First-principles data

optB88-vdW gives the (001) surface of La2I5 in P21/m (14.7 Å film) (remark: doubtful: it includes the strain energy of another functional's geometry) a γ_surf of 0.23 J/m^2.